First-principles data

An unsupported 0.8-nm-thick nanosheet with (110) faces, made of cobalt aluminide (Pm-3m) (4 atomic layers, with 8.9 F atoms/nm² adsorbed in an ordered layer on the top face) was studied in PBEsol, where its separation of atomic planes 1 and 2 from the top after relaxation equals 1.998 Å, its separation of atomic planes 2 and 3 from the top after relaxation equals 1.993 Å and its separation of atomic planes 3 and 4 from the top after relaxation equals 2.012 Å.
Within r2SCAN, a free-standing 0.24 nm thick (100) film of PtAl (P213) (2 atomic layers, both faces Al/Pt-terminated and cut 0.92 Å above the next Al/Pt layer) is found to have a relaxed interlayer distance between layers 1 and 2 from the top (negative because their order is reversed) of -0.001 Å.
Within r2SCAN, an unsupported 0.74-nm-thick nanosheet with (100) faces, made of rhodium aluminide (Pm-3m) (5 atomic layers, both faces Al-terminated) (remark: magnetic here, unlike the bulk, perhaps spuriously) is found to have a separation of atomic planes 1 and 2 from the top after relaxation of 1.412 Å, a separation of atomic planes 2 and 3 from the top after relaxation of 1.579 Å and a separation of atomic planes 3 and 4 from the top after relaxation of 1.579 Å.
Within r2SCAN, an unsupported 1.12-nm-thick nanosheet with (10-10) faces, made of molybdenum phosphide (P-6m2) (8 atomic layers, unlike faces with the top one P-terminated, with 9.7 Cl atoms/nm² adsorbed in an ordered layer on the top face) is found to have a separation of atomic planes 1 and 2 from the top after relaxation of 1.072 Å, a separation of atomic planes 2 and 3 from the top after relaxation of 1.837 Å and a separation of atomic planes 3 and 4 from the top after relaxation of 0.910 Å.
An unsupported 0.61-nm-thick nanosheet with (110) faces, made of nickel monoaluminide (Pm-3m) (3 atomic layers, with 8.6 N atoms/nm² adsorbed in an ordered layer on the top face) was studied in r2SCAN (remark: the adsorbed layer is unstable against desorbing as molecules), where its separation of atomic planes 1 and 2 from the top after relaxation equals 2.104 Å and its separation of atomic planes 2 and 3 from the top after relaxation equals 2.018 Å.
An unsupported 0.23-nm-thick nanosheet with (10-10) faces, made of ruthenium (P63/mmc) (2 atomic layers, both faces Ru-terminated and cut 0.78 Å above the next layer) was studied in r2SCAN (remark: the relaxation wasn't fully converged; magnetic here, unlike the bulk, perhaps spuriously), where its separation of atomic planes 1 and 2 from the top after relaxation equals 0.655 Å.
Within r2SCAN, an unsupported 1.87-nm-thick nanosheet with (110) faces, made of tantalum (Im-3m) (8 atomic layers) is found to have a separation of atomic planes 1 and 2 from the top after relaxation of 2.229 Å, a separation of atomic planes 2 and 3 from the top after relaxation of 2.340 Å and a separation of atomic planes 3 and 4 from the top after relaxation of 2.336 Å.
Within r2SCAN, an unsupported 0.64-nm-thick nanosheet with (001) faces, made of rhodium silicide (Pnma) (8 atomic layers, both faces Si-terminated and cut 0.93 Å above the next Rh layer) is found to have a separation of atomic planes 1 and 2 from the top after relaxation of 0.862 Å, a separation of atomic planes 2 and 3 from the top after relaxation of 0.437 Å and a separation of atomic planes 3 and 4 from the top after relaxation of 1.049 Å.
Within r2SCAN, a free-standing 1.11 nm thick (111) film of Ir (Fm-3m) (5 atomic layers, with 7.8 O atoms/nm² adsorbed in an ordered layer on the top face) is found to have a separation of atomic planes 1 and 2 from the top after relaxation of 2.260 Å, a separation of atomic planes 2 and 3 from the top after relaxation of 2.216 Å and a separation of atomic planes 3 and 4 from the top after relaxation of 2.218 Å.
Within r2SCAN, an unsupported 1.23-nm-thick nanosheet with (100) faces, made of silver (Fm-3m) (6 atomic layers) is found to have a separation of atomic planes 1 and 2 from the top after relaxation of 2.010 Å, a separation of atomic planes 2 and 3 from the top after relaxation of 2.064 Å and a separation of atomic planes 3 and 4 from the top after relaxation of 2.075 Å.
An unsupported 0.43-nm-thick nanosheet with (0001) faces, made of osmium (P63/mmc) (2 atomic layers) was studied in r2SCAN, where its separation of atomic planes 1 and 2 from the top after relaxation equals 2.008 Å.
Within r2SCAN, an unsupported 0.72-nm-thick nanosheet with (100) faces, made of copper (Fm-3m) (4 atomic layers, with 7.8 F atoms/nm² adsorbed in an ordered layer on the top face) is found to have a separation of atomic planes 1 and 2 from the top after relaxation of 1.776 Å, a separation of atomic planes 2 and 3 from the top after relaxation of 1.817 Å and a separation of atomic planes 3 and 4 from the top after relaxation of 1.739 Å.
Within r2SCAN, an unsupported 0.78-nm-thick nanosheet with (001) faces, made of molybdenum disilicide (I4/mmm) (6 atomic layers, both faces Si-terminated and cut 1.29 Å above the next Mo layer, with 9.7 Cl atoms/nm² adsorbed in an ordered layer on the top face) is found to have a separation of atomic planes 1 and 2 from the top after relaxation of 1.299 Å, a separation of atomic planes 2 and 3 from the top after relaxation of 1.279 Å and a separation of atomic planes 3 and 4 from the top after relaxation of 1.276 Å.
Within r2SCAN, an unsupported 1.28-nm-thick nanosheet with (0001) faces, made of tungsten carbide (P-6m2) (9 atomic layers, both faces W-terminated) is found to have a separation of atomic planes 1 and 2 from the top after relaxation of 1.355 Å, a separation of atomic planes 2 and 3 from the top after relaxation of 1.443 Å and a separation of atomic planes 3 and 4 from the top after relaxation of 1.416 Å.
Within PBEsol, a free-standing 0.52 nm thick (100) film of Co (Fm-3m) (3 atomic layers) is found to have a separation of atomic planes 1 and 2 from the top after relaxation of 1.692 Å and a separation of atomic planes 2 and 3 from the top after relaxation of 1.692 Å.
An unsupported 1.78-nm-thick nanosheet with (101) faces, made of tungsten disilicide (I4/mmm) (18 atomic layers, both faces Si-terminated and cut 0.99 Å above the next W layer) was studied in r2SCAN, where its separation of atomic planes 1 and 2 from the top after relaxation equals 0.959 Å, its separation of atomic planes 2 and 3 from the top after relaxation equals 0.868 Å and its separation of atomic planes 3 and 4 from the top after relaxation equals 1.012 Å.